DFT results

According to r2SCAN+rVV10//rev-vdW-DF2, SiH3I adsorbed on the Si-terminated TaSi2(10-12) surface (remark: the same calculation in rev-vdW-DF2 missed its lab check on binding energies) has an adsorption Gibbs free energy ΔG_ads(T, p) at T = 200 °C and p = 10 Pa, harmonic approximation of 0.72 eV, an adsorption Gibbs free energy ΔG_ads(T, p) at T = 300 °C and p = 10 Pa, harmonic approximation of 0.94 eV and an adsorption Gibbs free energy ΔG_ads(T, p) at T = 400 °C and p = 10 Pa, harmonic approximation of 1.17 eV. According to r2SCAN+rVV10//rev-vdW-DF2, MoF5 adsorbed on Si-terminated hexagonal MoSi2(10-11) (remark: the same calculation in rev-vdW-DF2 missed its lab check on binding energies; the surface itself rearranges) has an adsorption Gibbs free energy ΔG_ads(T, p) at T = 200 °C and p = 10 Pa, harmonic approximation of -1.46 eV, an adsorption Gibbs free energy ΔG_ads(T, p) at T = 300 °C and p = 10 Pa, harmonic approximation of -1.16 eV and an adsorption Gibbs free energy ΔG_ads(T, p) at T = 400 °C and p = 10 Pa, harmonic approximation of -0.86 eV. According to rev-vdW-DF2, SiBr3Cl on Si-terminated tetragonal WSi2(112) (remark: this method missed its lab check on binding energies) has an adsorption Gibbs free energy ΔG_ads(T, p) at T = 200 °C and p = 10 Pa, harmonic approximation of 0.79 eV, an adsorption Gibbs free energy ΔG_ads(T, p) at T = 300 °C and p = 10 Pa, harmonic approximation of 1.05 eV and an adsorption Gibbs free energy ΔG_ads(T, p) at T = 400 °C and p = 10 Pa, harmonic approximation of 1.30 eV. At the optB88-vdW//rev-vdW-DF2 level, Al(hfac)(CH3)2 adsorbed on Al-terminated θ-CuAl2(001) (hfac: hexafluoroacetylacetonate) (remark: the same calculation in rev-vdW-DF2 missed its lab check on binding energies) shows an adsorption Gibbs free energy ΔG_ads(T, p) at T = 200 °C and p = 10 Pa, harmonic approximation of -1.17 eV, an adsorption Gibbs free energy ΔG_ads(T, p) at T = 300 °C and p = 10 Pa, harmonic approximation of -0.84 eV and an adsorption Gibbs free energy ΔG_ads(T, p) at T = 400 °C and p = 10 Pa, harmonic approximation of -0.52 eV.